Computed values

## HfSi3O8 (P2/m, #10)
LDA results
mean atomic volume: 8.8 A^3/atom